DFT results

Q: What does HSE06 with spin–orbit coupling give for holes in BaTi4(PO4)6 in R-3 (remark: The holes are so heavy that they may hop rather than move in bands, which the calculation assumes)?
A: The S (600 K, doping 1e+18 cm⁻³) is 819 uV/K, the S (600 K, doping 1e+19 cm⁻³) is 621 uV/K, the S (600 K, doping 1e+20 cm⁻³) is 422 uV/K and the S (600 K, doping 1e+21 cm⁻³) is 223 uV/K.